Simulation summary

When the reaction Si3H8* → SiH3SiHSiH3* + H* on Si-terminated TaSi2(10-12) precovered with 7.9 Br per nm² (1.53 nm² cell) is calculated with r2SCAN+rVV10//rev-vdW-DF2 (remark: the same calculation in rev-vdW-DF2 missed its lab check on clean surfaces' barriers; the layer has a lower arrangement that the search missed; the surface itself rearranges; the layer rearranges into a higher form than its reference, and a lower one may exist; may include a further rebuilding of the surface; only an estimate, as no saddle converged), the transition-state level on the energy profile, with the gas-phase reactant as zero is 1.38 eV.
When the reaction CH3CH2OH* → CH3CHOH* + H* on Ir(111) precovered with 1.9 hfac per nm² (1.61 nm² cell, hfac: hexafluoroacetylacetonate) is calculated with RPBE//rev-vdW-DF2 (remark: the barrier may be too high, as the path starts above the reactants' lowest state; any barrier to entering the layer is left out), the transition-state level on the energy profile, with the gas-phase reactant as zero is 1.18 eV.
When the reaction NiCp(NO)* → Ni(NO)* + (Cp)* on Al/Ni-terminated NiAl(110) precovered with 10.7 H per nm² (supercell area of 0.94 nm²) is calculated with optB88-vdW//rev-vdW-DF2 (remark: the same calculation in rev-vdW-DF2 missed its lab check on clean surfaces' barriers; the barrier may be too high, as the path starts above the reactants' lowest state; the saddle has no imaginary mode on a rigid slab; the layer rearranges into a higher form than its reference, and a lower one may exist), the transition-state level on the energy profile, with the gas-phase reactant as zero is 1.22 eV.
We ran RPBE//rev-vdW-DF2 on Al(CH3)2Cl* → Al(CH3)Cl* + CH3* on the Al/Co-terminated CoAl(110) surface with 14.3 preadsorbed Al atoms/nm² (supercell area of 0.91 nm²) and found that its transition-state level on the energy profile, with the gas-phase reactant as zero is -0.91 eV.